K2NaNbSe4 (I-42m) by r²SCAN+rVV10 → Nb–Se nearest-neighbor distance 2.42 Å, Na–Se nearest-neighbor distance 2.94 Å, K–Se nearest-neighbor distance 3.29 Å
CaZn<sub>2</sub>Ge<sub>2</sub> (P4/nmm) by r2SCAN → reflectance at a wavelength of 450 nm 57 %, reflectance at a wavelength of 550 nm 49 %, reflectance at a wavelength of 633 nm 47 %, reflectance at a wavelength of 650 nm 47 %
CdAl<sub>4</sub>As<sub>4</sub>Se (R3m) by r²SCAN shifted to the HSE06 gap → static index of refraction (electronic only) 2.78, high-frequency dielectric constant 7.74, real part of the complex refractive index at 589 nm 3.05, long-wavelength refractive-index anisotropy 0.048, Δn(589 nm) 0.068, direct optical absorption onset E<sub>onset</sub> at 1 μm⁻¹ 2.48 eV
Sr2AgCuF8 (P-1) by r²SCAN+U → magnetic moment at the Ag site 0.58 Bohr magnetons, magnetic moment at the Cu site -0.79 Bohr magnetons
CaCuPuS<sub>3</sub> (Cmcm) by r2SCAN → magnetization 0.45 T
Rb2SrNb6Cl18 (R-3) by r²SCAN+rVV10 → cell volume per atom 24.3 A^3/atom
InSnSb (Cm) by r²SCAN+rVV10 → mean energy of the filled tin 5p states measured from the Fermi level -3.18 eV, Sb 5s PDOS per atom integrated over occupied states 1.6, mean energy of the filled antimony 5s states measured from the Fermi level -9.18 eV, Sb 5p PDOS per atom integrated over occupied states 3.2, mean energy of the filled antimony 5p states measured from the Fermi level -3.07 eV
ZrNi<sub>2</sub>Au (I-4m2) by r2SCAN → D(E<sub>F</sub>) 0.30 per eV per atom
SrRu<sub>2</sub>Si<sub>2</sub> (I4/mmm) by r2SCAN → interband ε<sub>2</sub> at 0.5 eV 12, interband ε<sub>2</sub> at 0.75 eV 40, interband ε<sub>2</sub> at 1 eV 37, interband ε<sub>2</sub> at 1.25 eV 19, interband ε<sub>2</sub> at 1.5 eV 13, interband ε<sub>2</sub> at 2 eV 12
TiAgAuIn (I-4m2) by r2SCAN → partial DOS of Ti 3d states at E<sub>F</sub> per eV and Ti atom 1.15, partial DOS of Ag 4d states at E<sub>F</sub> per eV and Ag atom 0.037, partial DOS of Au 5d states at E<sub>F</sub> per eV and Au atom 0.11, partial DOS of In 5s states at E<sub>F</sub> per eV and In atom 0.014, partial DOS of In 5p states at E<sub>F</sub> per eV and In atom 0.21
MgIrGa<sub>3</sub> (P2<sub>1</sub>/m) by r2SCAN → Ir–Ga nearest-neighbor distance 2.51 Å, Mg–Ir nearest-neighbor distance 2.75 Å
TaNb<sub>2</sub>VTe<sub>8</sub> (R3m) by r²SCAN+rVV10 → average Bader volume of Ta 16.1 Å^3, average Bader volume of Nb 15.9 Å^3, average Bader volume of V 11.8 Å^3, average Bader volume of Te 33.3 Å^3